DFT results

## amorphous HfO2 with 6.7×10¹⁴ OH/cm², tetraisopropoxohafnium adsorbed on a full inhibitor layer of acetic acid (bound by AcOH + OH* → C2H3O2* + H2O; 6.7 per nm²), less one molecule per cell,, cell footprint 1.19 nm²
optB88-vdW//r2SCAN+rVV10 results
remark: not checked against measurements; a better pose may have been missed; crowded by its periodic images; one patch of a glass that a learned potential made
adsorption energy of the intact molecule, negative when bound: -1.24 eV

## bare TiN(100), reaction [C4H10O3Si]H* + RuO4 → [C4H10O3Si]ORuO2(OH)* at a full inhibitor layer of butyltrihydroxysilane (bound by Si(nBu)(OH)3 → SiC4H11O3* + ½ H2; 5.6 per nm²), 1.78 nm² cell
r2SCAN+rVV10 results
remark: not checked against measurements
saddle-point energy relative to the isolated reactants: 0.61 eV
activation barrier from the adsorbed state: 1.24 eV
reaction energy from the separated reactants to the adsorbed products: -1.60 eV